tetragonal PdCoSi4 (P4/mmm), ε_biax = +0.75% in the (001) plane
functional: PET-OMAD-S (machine-learned potential)
energy relative to the unstrained cell: 0.711 meV/atom
mean in-plane stress, positive in tension: 1.081 GPa